Simulation summary

Cd2MgS3 in Immm | PET-OMAD-S (machine-learned potential) | isotropic shear modulus μ (Hill approximation): 40.12 GPa | modulus of elasticity (Hill average): 102.9 GPa | ν (Hill average): 0.282 | isotropic aggregate VP: 5.128 km s⁻¹ | polycrystalline shear wave velocity: 2.825 km s⁻¹ | Debye temperature from elastic constants: 351.2 K